Computed values

According to r²SCAN on HSE06 geometries, a vacancy of O next to a vacancy of O in alpha-Al2O3 [R-3c] (charge -1, spin 1/2, about Ci symmetry, nucleus: Al with 6 O at 1.84 to 1.98 Å, 5.52 Å from the atom with the most spin, mean of 2 alike) has a ²⁷Al quadrupolar coupling constant of 2.45 MHz and a net spin within the atom's Voronoi cell of 0.003 electrons. At the HSE level, the N vacancy (VN) in AlN (charge 0, spin 1/2, about Cs symmetry, nucleus: Al with 4 N at 1.88 to 1.90 Å, 5.89 Å from the atom with the most spin, mean of 2 alike) shows a ²⁷Al quadrupolar coupling constant of 1.98 MHz, a η of 0.37, a net spin within the atom's Voronoi cell of 0.006 electrons, a PAW-sphere s spin population of the atom of 0.001 electrons, a PAW-sphere p spin population of the atom of 0.002 electrons and a d contribution to the site's PAW-sphere spin magnetisation of 0.001 electrons.